First-principles data

compound & symmetry & case & theory & remark & result \\
\hline
a-In–Ga–Zn–O with cation ratio In:Ga:Zn = 4:1:1 & - & O atom (neighbours In at 2.07 Å (which has 5 O), In at 2.14 Å (4 O), In at 2.20 Å (6 O); 2.36 Å from the defect) at an O vacancy (charge +2; the missing O was bonded to 4 In; nearest metals In at 2.2 Å, In at 2.5 Å, In at 2.5 Å, In at 2.6 Å and In at 3.1 Å) & r2SCAN with half a core hole & such values missed their lab check; a learned potential made the glass & O K-edge NEXAFS onset shift referenced to the same atom without the defect -0.37 eV; shift of the intensity-weighted mean energy of the O K-edge absorption vs. the same atom with the defect absent 0.07 eV \\
missing O atom with S added, near the boundary of amorphous SiO2 on amorphous InGaZnO4 & - & depth in a-InGaZnO4 = 0.7 Å, relative to interface 2 & DFT-HSE06 & one site in one model; shallow levels aren't counted & stable defect charge at E_F − E_V = 0, with E_V that of a-InGaZnO4 2 e; equilibrium defect charge in the n-type limit, E_F = E_C of amorphous InGaZnO4 0.00 e \\
interstitial O near the interface of Al2O3 on GaN(0001) & - & 2.9 Å into the amorphous Al2O3 from interface 2, the N face, (000-1), of GaN against Al2O3, bonded to 2 Al + 1 O at charge 0, bonded to 4 Al at charge -2 & DFT-r2SCAN & one site in one model; a metastable level in HSE06; its depth differs with its charge; the same calculation in HSE06 missed its lab check & thermodynamic charge-state transition energy (0/-1) from the valence band top of GaN 0.38 eV; thermodynamic charge-state transition energy (-1/-2) from the valence band top of GaN 0.25 eV \\
adsorbate-free Au(111) & - & Cl atom (in Cl3Ti; bonded to Ti; one of 3 alike) of the adsorbed product of the step TiCl4 → TiCl3* + Cl*, θ = 0.86 nm⁻² & r2SCAN ΔSCF on r2SCAN+rVV10 geometries & not checked against measurements; the real surface's full reconstruction is left out; the product may have lower forms & BE(Cl 2p3/2) + Φ(adsorbate-free surface) − BE(Cl 2p3/2, Cl bonded to Ti in TiCl4 gas) -2.64 eV; Cl 2p3/2 BE shift, initial-state part (adsorbate-free surface WF added, reference: Cl bonded to Ti in gas-phase TiCl4) -0.30 eV; electronic relaxation part of the work-function-corrected chlorine 2p3/2 XPS shift vs. Cl attached to Ti in TiCl4 vapour (Φ of the adsorbate-free surface added) -2.34 eV \\
a-In–Ga–Zn–O with cation ratio In:Ga:Zn = 2:1:2 & - & Zn atom (bonded to 5 O; to 4 O without the defect; 2.60 Å from the defect) at interstitial H (charge -1; as a hydroxyl; nearest metals Ga at 2.3 Å, Ga at 2.5 Å, Ga at 2.6 Å, Zn at 2.6 Å and In at 2.6 Å) & HSE06 on r2SCAN geometries & such values missed their lab check; a learned potential made the glass; metals trap two of the electrons, and in HSE06 such forms are almost never as stable as charge +1; includes a lasting rearrangement of the glass & ⁶⁷Zn quadrupolar coupling constant C_Q 20.6 MHz \\
O on B's site beside O on N's site in free-standing monolayer h-BN & - & - & dielectric-dependent range-separated hybrid r2SCAN & - & q at E_F = E_VBM + E_g/2 0.00 e; largest stable q (signed) 1 e; lowest thermodynamically stable charge state -1 e \\
gaseous MoO(OMe) & - & name: methoxooxomolybdenum & G0W0@ωB97X-D3(BJ)//ωB97X-D3(BJ) & not checked against measurements & binding energy of occupied level 1 counted down from the HOMO, degenerate levels counted once 7.9 eV; binding energy of occupied level 2 counted down from the HOMO, degenerate levels counted once 9.2 eV; binding energy of occupied level 3 counted down from the HOMO, degenerate levels counted once 11.2 eV; binding energy of occupied level 4 counted down from the HOMO, degenerate levels counted once 11.5 eV; binding energy of occupied level 5 counted down from the HOMO, degenerate levels counted once 11.9 eV; binding energy of occupied level 6 counted down from the HOMO, degenerate levels counted once 12.4 eV \\
Ga-Zn-O in the amorphous phase (Ga:Zn at. ratio 1:1) & - & Zn atom (neighbours O at 1.87, 1.93, 1.97 and 2.10 Å; nearest metal Zn at 2.85 Å; 2.47 Å from the defect) at an O vacancy (charge +2; the missing O was bonded to 2 Ga and 2 Zn; nearest metals Ga at 2.2 Å, Zn at 2.4 Å, Zn at 2.5 Å, Ga at 2.6 Å and Ga at 3.2 Å) & DFT-r2SCAN & such values missed their lab check; a learned potential made the glass & ⁶⁷Zn quadrupolar coupling constant C_Q 23.8 MHz; quadrupole asymmetry parameter η 0.78 \\
Ca diffusion along the Σ5 (310)[001] symmetric tilt grain boundary in fcc Rh & - & - & DFT-r2SCAN & this method missed its lab check & ΔE for moving the solute from its most stable bulk Rh site to the segregation site (negative = downhill) -1.76 eV \\
InP & - & Cd(In)–Cd(In) complex, charge -1, spin 1/2, about C2v symmetry, nucleus: In with 4 P at 2.55 to 2.56 Å, 10.54 Å from the atom with the most spin, mean of 2 alike & PBEsol on HSE06 geometries & probably depends on the cell's size; rough, as it's sensitive to the k-mesh; the isotropic part lacks core polarization & indium-115 isotropic HFC constant -12.2 MHz; axial component of the ¹¹⁵In hyperfine tensor, (A∥ − a_iso)/2 2.03 MHz \\
clean InN(000-1) surface with indium adatoms in a (2×2) arrangement & - & reaction NH3(g) → NH2* + H* (dissociative adsorption; NH2 goes to the In adatom and H to the N rest atom) at an adatom and the nearest rest atom (bare In and bare N), cell cross-section 1.30 nm² parallel to the surface & rev-vdW-DF2//r2SCAN+rVV10 & not checked against measurements & energy of adsorption before reaction, with negative values for bound states -1.01 eV; product energy referenced to the separated reactants -2.16 eV \\
In hopping along the Rh/TiN coincidence interface (Rh(111) ∥ TiN(111), Ti-terminated) & - & 16:13 lattice match, 13.9° rotation, strains of -0.4% and -0.4% in TiN & DFT-PBEsol & the same calculation in r2SCAN missed its lab check; an idealized interface; metastable, as the host can rebuild around the defect & ΔE for moving the solute from its most stable bulk Rh site to the segregation site (negative = downhill) -0.26 eV \\
W(NtBu)2(NMe2)2 adsorbed on bare Al(111) & - & undissociated, 0.69 molecules/nm² & r2SCAN+rVV10 & - & slab deformation energy 0.44 eV; adsorbate contribution to the deformation energy 2.43 eV; interaction term of the adsorption energy, with adsorbate and surface in their deformed geometries -4.33 eV; adsorption energy contribution from nonlocal vdW correlation -0.98 eV \\
In-Zn-O in the amorphous phase (In:Zn at. ratio 5:1) & - & In atom (bonded to 5 O; to 6 O without the defect; 4.00 Å from the defect) at interstitial H (charge -1; as a hydroxyl; nearest metals Zn at 2.2 Å, In at 2.4 Å, In at 2.5 Å, In at 2.7 Å and In at 3.1 Å) & HSE06 on r2SCAN geometries & such values missed their lab check, which had only other elements; a learned potential made the glass; the structure isn't a minimum in HSE06; it may ionize in a larger cell; metals trap two of the electrons, and in HSE06 such forms are almost never as stable as charge +1; includes a lasting rearrangement of the glass & QCC C_Q for In-115 130 MHz \\
the gas-phase ligand exchange Al(CH3)2Cl + SiH(CH3)3 → AlH(CH3)2 + SiCl(CH3)3 & - & - & transition-state theory with Eckart tunneling on ωB97M-V//ωB97X-D3(BJ) & not checked against measurements & base-10 logarithm of the limiting high-pressure rate constant k_∞ in cm³ molecule⁻¹ s⁻¹ at 100 °C -25.1; base-10 logarithm of the limiting high-pressure rate constant k_∞ in cm³ molecule⁻¹ s⁻¹ at 200 °C -23.0; base-10 logarithm of the limiting high-pressure rate constant k_∞ in cm³ molecule⁻¹ s⁻¹ at 300 °C -21.7; base-10 logarithm of the limiting high-pressure rate constant k_∞ in cm³ molecule⁻¹ s⁻¹ at 400 °C -20.7 \\
a-InGaZnO4 terminated by OH at an areal density of 6.9 nm⁻² & - & band of the rock of CH3 bonded to Sn (the higher in wavenumber of 2 such; 3 modes per cell) at the reacting site before the step O-SnMe3* + H2O → O-SnMe2(OH)* + CH4 (earlier: SnMe4 binds at O-H and loses Me as CH4), cell covering 1.2 square nanometres & DFT-PBEsol & not checked against measurements; one small patch, and a learned potential made the glass & out-of-plane IR intensity per cell 24 km/mol \\
formation of NiCl* and Cl* from NiCl2* on the Ni/Si-terminated NiSi(111) slab with N(CH3)2 preadsorbed at a surface density of 3.5 nm⁻² & - & 1.16 nm² of surface per periodic cell & harmonic transition-state theory on r2SCAN+rVV10//rev-vdW-DF2 & the same calculation in rev-vdW-DF2 missed its lab check on clean surfaces' barriers; the layer rearranges into a higher form than its reference, and a lower one may exist & log10 of the site-normalized backward rate constant in s⁻¹ at unit coverages, 300 °C 0.0; log10 of the reactive sticking coefficient at 300 °C, neglecting site blocking by the layer 0.0 \\
adsorbate-free Mo(110) & - & C atom (bonded to O and Cr; one of 3 alike) of intact adsorbed Cr(CO)6, θ = 0.89 nm⁻² & PBEsol ΔSCF on r2SCAN+rVV10 geometries & not checked against measurements & C 1s BE shift (adsorbate-free surface WF added, ref. C bound to O and Cr in Cr(CO)6 gas) -2.67 eV \\
HfO2, tetragonal, S.G. P42/nmc, cation sites 6.25% Al and 3.12% W & - & zero stress, one Hf29Al2WO64 special quasirandom structure (SQS) & HSE06 on r2SCAN+rVV10 geometries & not checked against measurements; the tetragonal cell is distorted, and is tetragonal only on average & theoretical bandgap (counting any defect levels) 4.25 eV \\
Ta2C & P-3m1 & vacancy-assisted Mg migration, replacing tantalum, with a tantalum-site vacancy as its partner & RPBE on r2SCAN geometries & not checked against measurements; activation energies built on it missed their lab check & activation energy for migration within the (001) plane 3.65 eV; upper limit on the migration energy for diffusion in all three dimensions 6.14 eV; highest saddle-point energy for solute jumps, relative to the most stable solute–vacancy pair 2.59 eV \\
the aqueous cleavage of the Si-O bond of Si(OH)3-OH by HF & - & 6 further explicit waters, etchant at 1 mol/L, associative path & ωB97M-V/SMD//B3LYP-D4 & this method missed its lab check & electronic energy ΔE of the product complex referenced to the free reactants -71.1 kJ mol⁻¹ \\
In vacancy near the interface of pseudomorphic In0.5Ga0.5As on InP(001) & - & interface 1, 5.1 Å into In0.5Ga0.5As, 4×As coordination & TASK & one site in one model; the same calculation in HSE06 missed its lab check & effective correlation energy U_eff at charge state -2 0.26 eV \\
Al(N(CH3)2)3* + CuI* → Al(N(CH3)2)3I* + Cu* on the Al/Cu-terminated (101) surface of θ-CuAl2 & - & - & RPBE//rev-vdW-DF2 & the path may rise further; only an estimate, as no saddle converged & energy barrier measured from the isolated adsorbed reactants 1.31 eV \\
alpha-Al2O3 & - & C(Al), total spin moment of 1 μB in the 0 charge state and 0 μB in the -1 charge state & HISS & it has rearranged away from the named sites; such values missed their lab check & ΔE_rel at q = 0, initial geometry q = -1 2.96 eV; S (q = 0, from the q = -1 geometry) 52; effective phonon energy at charge 0, 0/-1 configuration coordinate 53 meV; ΔE_rel at q = -1, initial geometry q = 0 2.79 eV; S (q = -1, from the q = 0 geometry) 37; effective phonon energy at charge -1, 0/-1 configuration coordinate 71 meV \\